An O atom (neighbours Zn at 2.01 Å (which has 3 O), Ga at 2.03 Å (3 O), In at 2.16 Å (5 O), In at 2.40 Å (6 O); 2.63 Å from the defect) at an O vacancy holding one H (charge -1; as H on metal; the missing O was bonded to 2 Ga and 1 Zn; nearest metals Zn at 1.7 Å, Ga at 1.7 Å, Ga at 2.9 Å, Ga at 3.5 Å and In at 3.8 Å) in amorphous InGaZnO4 of low density (4.75 g/cm³) was studied in DFT-r2SCAN (remark: not checked against measurements; a learned potential made the glass; metals trap two of the electrons, and in HSE06 such forms are almost never as stable as charge +1; without the cell's charged background, about 0.2 eV higher per unit of positive charge; with the core hole its sign may differ), where its initial-state ΔBE(O 1s) vs. the O mean in the defect-free film equals 0.11 eV and its O 1s BE shift (initial state only, same atom, defective minus pristine) equals 0.31 eV.